Simulation summary

Compound, Symmetry, Theory, Result
TiSnPt2S8, P2/m, HSE06 hybrid DFT, computed HOMO-LUMO gap 0.043 eV
SrMgZn2Ga2, "C2/m, no. 12", r2SCAN meta-GGA, volume 20.6 A^3/atom